DFT results

We ran HISS on a dangling bond of As3≡Ga• type near the In$_{0.5}$Ga$_{0.5}$As(110)/Al$_2$O$_3$ interface (1.2 Å into the In0.5Ga0.5As from interface 1, the upper (110) face of In0.5Ga0.5As against Al2O3, total charge +1, reaction: Ga-H + H in a bond of the channel → bare Ga + H2) (remark: one path at one site in one model; the bonds that change differ from those named; not checked against measurements) and found that its energy of the transition state relative to the neutral dangling bond alone, H2 in the gas and a hole at the valence edge of In0.5Ga0.5As is 0.33 eV and its energy of the final state relative to the neutral dangling bond alone, H2 in the gas and a hole at the valence edge of In0.5Ga0.5As is -1.03 eV.